Simulation summary

With r²SCAN, we obtain for AlInGa6P4As4 (space group P1) (remark: doubtful: it includes the strain energy of another functional's geometry) an alloy formation enthalpy from the Cm parent compounds InGa3P2As2 and AlGa3P2As2 of 1.266 meV per atom.